Calculated properties

Ta8Nb in I4/mmm, (110) surface, 7.0 Å film
functional: DFT (r2SCAN)
work function: 4.9 eV

Mg1 Pt1 Zr2 in P4mm, tetragonal, (110) facet, 9.4 Å thick film
functional: r²SCAN+SOC
work function: 3.8 eV